At the DD-PBE0 on HSE06 geometries level, Li(Mg)–Na(Mg) in rock-salt magnesia (Q = 0, S = 1, pseudo-C2v symmetry) (remark: HSE06, which gave the structure, may spread the hole too far) shows a net spin on all the Li atoms of 0.00 electrons, a net spin on all the Mg atoms of -0.03 electrons, a net spin on all the Na atoms of 0.01 electrons and a net spin on all the O atoms of 2.02 electrons.